DFT results

CHGNet 0.3.0 (machine-learned potential) predicts that trigonal Al6NP4As (space group P3m1) (at p = 8 GPa) (remark: doubtful: it relaxed to a cell whose proportions differ from the given one's by over 8%) has a cell volume per atom of 17.8 Å³ per atom.
GGA-PBEsol gives trigonal Hg4Zn2S3Te3 (space group P3m1) (remark: doubtful) a cell volume per atom of 27.7 Å³ per atom.
r²SCAN predicts that TiCo2As2 (space group P-3m1) (+0.5% uniaxial strain along [1-100]) has a cell volume per atom of 14.5 Å³ per atom.
GGA-PBEsol gives Ge5Si7C4 (space group Pm) (at 5 GPa) a cell volume per atom of 14.8 Å³ per atom.